First-principles data

Crystal; Symmetry; System; Functional; Outer atoms move out from slab middle (Sb) [Å]; Outer atoms move out from slab middle (Te) [Å]
Sb₄Te₃(101̄7) slab; R3̄m; top layer SbTe, then Sb₂Te; r2SCAN+rVV10; -0.48; 0.09